At the HSE06 hybrid DFT level, Cu2MgSiO4 (C2/m, no. 12) shows a volume of 10.2 Å³/atom.
According to SCAN, SnGe (P3m1) (at 1.5 GPa) has a density of states within about 0.2 eV of the Fermi level of 0.136 states/eV per atom.
At the SevenNet-0 (machine-learned potential) level, Pd5In2Cu (I4/mmm, no. 139) shows a formation energy of -0.41 eV/atom.
According to HSE06 hybrid DFT, TiGaSi (Cmcm, no. 63) (+0.8% axial strain in the [010] direction) has a calculated band gap of 0.00 eV.